* Al3BP3As (#25), biaxially strained by -1% in the (001) plane: DFT (r2SCAN) cell parameter a 3.671 Å, b-axis length 7.439 Å, c lattice constant 5.379 Å, ρ 2.935 g/cm3, average nearest-neighbour interatomic distance 2.202 Å, minimum first-shell distance around B 2.009 Å